DFT results

## Ta2SnO6 [C2/m]
DFT (LDA) results
calculated bandgap: 2.3 eV

## Ag1 S2 [Pa3̄], (0 0 1) surface plane, film thickness 6.1 Å
DFT-HSE06 results
calculated bandgap: 0.0 eV